{"compound": "Ni6Gd3Si2", "space_group": "Im-3m", "method": "r²SCAN", "Si 3p electron count per atom (filled states)": 3.1, "occupied Si 3p band centre relative to E_F [eV]": -3.67}
{"compound": "Pt2SmGe2", "space_group": "P4/nmm", "method": "r²SCAN", "Sm 5d electron count per atom (filled states)": 2.2, "occupied Sm 5d band centre relative to E_F [eV]": -2.77, "Pt 5d electron count per atom (filled states)": 9.0, "occupied Pt 5d band centre relative to E_F [eV]": -4.09, "Ge 4s electron count per atom (filled states)": 1.4, "occupied Ge 4s band centre relative to E_F [eV]": -9.53}
{"compound": "CH6Cl3HgN", "space_group": "P32", "method": "r²SCAN+rVV10", "N 2p electron count per atom (filled states)": 4.1, "occupied N 2p band center relative to the valence band maximum [eV]": -7.33, "H 1s electron count per atom (filled states)": 0.6, "occupied H 1s band center relative to the valence band maximum [eV]": -6.15, "Hg 5d electron count per atom (filled states)": 9.9, "occupied Hg 5d band center relative to the valence band maximum [eV]": -5.30}
{"compound": "Rh12Ca2Si7", "space_group": "P-3", "method": "r²SCAN", "Rh 4d electron count per atom (filled states)": 8.4, "occupied Rh 4d band centre relative to E_F [eV]": -2.77, "Si 3p electron count per atom (filled states)": 2.7, "occupied Si 3p band centre relative to E_F [eV]": -4.02}